{"formula": "a-InGaZnO4", "case": "O atom (bonded to 1 In, 1 Ga and 1 Zn; 3.92 Å from the defect) at interstitial H (charge -1; as H on metal; nearest metals Ga at 1.6 Å, Zn at 1.8 Å, Ga at 2.9 Å, In at 3.0 Å and Ga at 3.2 Å)", "xc": "DFT-r2SCAN", "remark": "not checked against measurements; a learned potential made the glass; usually not the lowest form at this charge; without the cell's charged background, about 0.2 eV higher per unit of positive charge; with the core hole its sign may differ", "initial-state oxygen 1s core-electron binding energy minus its mean value in the film without defects [eV]": -0.32, "initial-state O 1s core-level binding energy shift relative to the same atom in the defect-free structure [eV]": -0.08}